We ran rev-vdW-DF2 on NH2 on acac-precovered Ru(10-15) (1.8 acac/nm²) (1.69 nm² cell, acac: acetylacetonate) and found that its minimum adsorbate–surface N–Ru distance is 2.07 angstrom and its d_max(N-H) within the adsorbate is 1.03 angstrom.